First-principles data

The etch step (*O)3Si(SH) + HF(g) + H2O(g) → (*O)3SiF + H2O(g) + H2S(g) (HF replacing SH, with H2O as the proton's relay) on α-cristobalite SiO2(101) with 4.9 single silanols per nm² (1.63 nm² cell) was studied in r²SCAN+rVV10 (remark: charges from the smooth valence density), where its Bader charge of the reacting Si atom at the transition state equals 3.18 e, its Bader charge of the reacting S atom at the transition state equals -0.48 e, its Bader charge of the reacting F atom at the transition state equals -0.85 e and its Bader charge of the reacting O atom at the transition state equals -1.28 e. Within r²SCAN+rVV10, the reaction WF6 → WF5* + F* (opening one of the surface's Si-N bonds) on amorphous Si3N4 with 4.3 NH2 and 4.3 NH per 100 Å² of surface (supercell area of 1.16 nm²) (remark: an unconfirmed saddle; one patch of a glass that a learned potential made; the slab has a lower form) is found to have a Bader charge of the reacting Si atom at the transition state of 3.20 e, a Bader charge of the reacting N atom at the transition state of -1.73 e, a Bader charge of the reacting W atom at the transition state of 3.34 e and a Bader charge of the reacting F atom at the transition state of -0.83 e.